First-principles data

PBEsol ΔSCF on r2SCAN+rVV10 geometries run on silanol-terminated SiO₂ (α-cristobalite, (101) face) with 4.9 single ≡Si–OH sites per nm², Ru atom (in C7H9O3Ru; bonded to 3 C, and to 2 O of the surface) of the adsorbed product of the step O-Ru(EtCp)* + O3 → O-Ru(EtCpO3)* (earlier: Ru(EtCp)(dmpd) binds at O-H and loses dmpd as Hdmpd; dmpd = 2,4-dimethylpentadienyl), areal coverage of 0.61 per square nanometer (remark: not checked against measurements; the product may have lower forms; about the mean of a spin-split line; less sure for a transition metal in a compound) finished: core-level Ru 3d5/2 binding-energy shift (relative to Ru bonded to 10 C in gaseous Ru(EtCp)(dmpd)) = 0.83 eV
HSE06 run on HfO2 [Pca21], C on O's site next to Zr on Hf's site, charge -1, spin 1/2, on the O site with 4 Hf at a mean 2.18 Å, about C1 symmetry, nucleus: O with 3 Hf at 2.14 to 2.22 Å and 1 Zr at 2.27 Å, 2.53 Å from the atom with the most spin (remark: this charge is never the stable one; the electron may be partly the host's own) finished: ¹⁷O HFC principal value A_ii (lowest in magnitude) = -16.2 MHz, principal component of A(¹⁷O) with the second-largest magnitude = -16.3 MHz, ¹⁷O HFC principal value A_ii (greatest in magnitude) = -42.8 MHz, core correction A_1c to the ¹⁷O Fermi-contact hyperfine coupling = 6.78 MHz
r2SCAN+rVV10//rev-vdW-DF2 run on the reaction Ru(acac)2(CO)2* → Ru(CH3C(O)CHC(CH2)O)(acac)(CO)2* + H* on Ru(10-15) precovered with 10.6 B per nm², 1.69 nm² cell, acac: acetylacetonate (remark: the same calculation in rev-vdW-DF2 missed its lab check on clean surfaces' barriers; the surface itself rearranges; the search may have missed a lower arrangement of the layer) finished: E_TS − E_IS, with the adsorbed reactant as initial state = 0.42 eV
r2SCAN on HSE06 geometries run on sapphire (aluminum(III) oxide), (Zr(Al) + La(Al)) complex, charge +2, spin 1/2, about C1 symmetry, nucleus: O with 4 Al at 1.83 to 1.97 Å, 2.73 Å from the atom with the most spin finished: electric quadrupole interaction constant eQV_zz/h of O-17 = 1.97 MHz, N↑ − N↓ in the atom's Voronoi cell = 0.032 electrons
RPBE ΔSCF on r2SCAN+rVV10 geometries run on 0.5 ML O(3-fold hollow)/Mo(110)-(2×1), O atom (in C12H10Co2O6; bonded to C; one of 5 alike) of reacted dicobalt hexacarbonyl tert-butylacetylene (rearranged), areal coverage of 0.55 per square nanometer (remark: its lab check passed, but had no case like this; other products may be lower) finished: O 1s BE (vs. E_F, one-point calibration to experiment) = 532.40 eV